First-principles data

Calculations on a Ga atom (neighbours O at 1.82, 1.84 and 1.88 Å; H at 1.56 Å; nearest metal Ga at 2.98 Å; 1.56 Å from the defect) at an O vacancy holding one H (charge -1; as H on metal; the missing O was bonded to 2 In and 1 Ga; nearest metals Ga at 1.9 Å, In at 2.3 Å, In at 2.5 Å, In at 3.6 Å and Ga at 3.7 Å) in indium gallium oxide (amorphous, 1 In per 1 Ga) with r2SCAN (remark: not checked against measurements; a learned potential made the glass; it may ionize in a larger cell; metals trap two of the electrons, and in HSE06 such forms are almost never as stable as charge +1; without the cell's charged background, about 0.2 eV higher per unit of positive charge; with the core hole its sign may differ) yield an initial-state Ga 1s core-level binding energy shift relative to the Ga average in the defect-free film of 0.07 eV and a Ga 1s BE shift (initial state only, same atom, defective minus pristine) of 0.15 eV. With r2SCAN, we obtain for a Ga atom (bonded to 5 O; 3.94 Å from the defect) at an O vacancy (charge +2; the missing O was bonded to 2 In, 1 Ga and 1 Zn; nearest metals In at 2.0 Å, Zn at 2.0 Å, In at 2.4 Å, Ga at 2.6 Å and Ga at 3.6 Å) in amorphous In-Ga-Zn oxide (In:Ga:Zn = 2:3:1) (remark: not checked against measurements; a learned potential made the glass; without the cell's charged background, about 0.2 eV higher per unit of positive charge; with the core hole its sign may differ) an initial-state Ga 1s core-level binding energy shift relative to the Ga average in the defect-free film of 0.24 eV and a Ga 1s BE shift (initial state only, same atom, defective minus pristine) of 0.15 eV.